DFT results

Formula & Case & Theory & Remark & d_min(Hf_molecule–H_inhibitor) [angstrom] & h(Hf) of the precursor above the uppermost heavy atom of the unperturbed layer [angstrom] & Adsorbate net charge from Bader analysis [e] \\
\hline
amorphous HfO2 with 6.7 OH per nm² & tetrakis(dimethylamido)hafnium adsorbed on a full inhibitor layer of phenylphosphonic acid (bound by PhPO3H2 + OH* → PC6H5O3* + H* + H2O; 3.3 per nm²), 1.19 nm² cell & r2SCAN+rVV10 & one patch of a glass that a learned potential made & 2.94 & 0.7 & 0.02 \\